Formula  Symmetry  Method  Result
WO(PO4)  Pna21  r2SCAN+U  W-projected spin moment magnitude from a calculation with spin-orbit coupling 0.39 Bohr magnetons; total spin magnetization with SOC 0.97 μB per formula unit
K2LaPaS4  P2/m  r2SCAN+rVV10  Pa-projected spin moment magnitude from a calculation with spin-orbit coupling 1.14 Bohr magnetons
Hg1 Na4 Pu3 S8  R-3m  r2SCAN  Pu-projected spin moment magnitude from a calculation with spin-orbit coupling 4.32 Bohr magnetons; total spin magnetization with SOC 13.54 μB per formula unit
Co1 Ga1 I1 O6  P-31c  r2SCAN  Co-projected spin moment magnitude from a calculation with spin-orbit coupling 2.62 Bohr magnetons
Au8 Mg2 Mn1  C2/m  r2SCAN  Mn-projected spin moment magnitude from a calculation with spin-orbit coupling 4.31 Bohr magnetons; total spin magnetization with SOC 4.42 μB per formula unit
F7 Na1 Yb2  Cmm2  r2SCAN  Yb-projected spin moment magnitude from a calculation with spin-orbit coupling 0.89 Bohr magnetons
HfV2Pd8  C2/m  r2SCAN  V-projected spin moment magnitude from a calculation with spin-orbit coupling 1.82 Bohr magnetons
Co2 Ge1 Hf1  Cmcm  r2SCAN  Co-projected spin moment magnitude from a calculation with spin-orbit coupling 1.34 Bohr magnetons
Fe1 Pt3 V1  C2/c  r2SCAN  V-projected spin moment magnitude from a calculation with spin-orbit coupling 1.33 Bohr magnetons; Fe-projected spin moment magnitude from a calculation with spin-orbit coupling 3.28 Bohr magnetons; Pt-projected spin moment magnitude from a calculation with spin-orbit coupling 0.20 Bohr magnetons; total spin magnetization with SOC 2.28 μB per formula unit
Hf6FeP2  P-62m  r2SCAN  Fe-projected spin moment magnitude from a calculation with spin-orbit coupling 1.32 Bohr magnetons
F6 Pd1 Ta1  C2/m  r2SCAN+rVV10  Pd-projected spin moment magnitude from a calculation with spin-orbit coupling 0.82 Bohr magnetons
Ca2YbCu2O4Cl2  I4/mmm  r2SCAN  Yb-projected spin moment magnitude from a calculation with spin-orbit coupling 0.47 Bohr magnetons; Cu-projected spin moment magnitude from a calculation with spin-orbit coupling 0.18 Bohr magnetons
YbYSe3  Cmcm  r2SCAN+rVV10  Yb-projected spin moment magnitude from a calculation with spin-orbit coupling 0.54 Bohr magnetons
Cs2 Np2 Te6 U1  C2/m  r2SCAN+rVV10  U-projected spin moment magnitude from a calculation with spin-orbit coupling 2.17 Bohr magnetons; Np-projected spin moment magnitude from a calculation with spin-orbit coupling 3.63 Bohr magnetons; total spin magnetization with SOC 9.67 μB per formula unit
Bi3 K3 Pu1 S8  R-3m  r2SCAN+rVV10  Pu-projected spin moment magnitude from a calculation with spin-orbit coupling 3.82 Bohr magnetons
Ge1 Hf2 Mn3  R-3m  r2SCAN  Hf-projected spin moment magnitude from a calculation with spin-orbit coupling 0.32 Bohr magnetons; total spin magnetization with SOC 1.68 μB per formula unit
Ir1 Mn1 Rh1 W1  Pmmm  r2SCAN  W-projected spin moment magnitude from a calculation with spin-orbit coupling 0.60 Bohr magnetons; Mn-projected spin moment magnitude from a calculation with spin-orbit coupling 2.99 Bohr magnetons; total spin magnetization with SOC 2.05 μB per formula unit
Ba2 O6 Re1 Sr1  R-3  r2SCAN  Re-projected spin moment magnitude from a calculation with spin-orbit coupling 0.40 Bohr magnetons; total spin magnetization with SOC 0.92 μB per formula unit
Ca1 O6 Pt1 Sb1  P-31c  r2SCAN  Pt-projected spin moment magnitude from a calculation with spin-orbit coupling 0.21 Bohr magnetons; total spin magnetization with SOC 0.76 μB per formula unit
WF5  C2/c  r2SCAN+U+rVV10  W-projected spin moment magnitude from a calculation with spin-orbit coupling 0.41 Bohr magnetons; total spin magnetization with SOC 0.97 μB per formula unit
Ba1 O6 Os1 Sc1  P312  r2SCAN  Os-projected spin moment magnitude from a calculation with spin-orbit coupling 0.40 Bohr magnetons; total spin magnetization with SOC 0.89 μB per formula unit
Hf1 Ni4 Ru1  F-43m  r2SCAN  Hf-projected spin moment magnitude from a calculation with spin-orbit coupling 0.16 Bohr magnetons; Ni-projected spin moment magnitude from a calculation with spin-orbit coupling 0.51 Bohr magnetons; Ru-projected spin moment magnitude from a calculation with spin-orbit coupling 0.87 Bohr magnetons; total spin magnetization with SOC 2.35 μB per formula unit
K3 Se8 U3 V1  R-3m  r2SCAN+rVV10  U-projected spin moment magnitude from a calculation with spin-orbit coupling 2.15 Bohr magnetons; V-projected spin moment magnitude from a calculation with spin-orbit coupling 2.45 Bohr magnetons; total spin magnetization with SOC 9.67 μB per formula unit
Na1 Pd1 Pu2 S4  Cmcm  r2SCAN  Pd-projected spin moment magnitude from a calculation with spin-orbit coupling 0.15 Bohr magnetons; Pu-projected spin moment magnitude from a calculation with spin-orbit coupling 4.35 Bohr magnetons; S-projected spin moment magnitude from a calculation with spin-orbit coupling 0.09 Bohr magnetons; total spin magnetization with SOC 8.96 μB per formula unit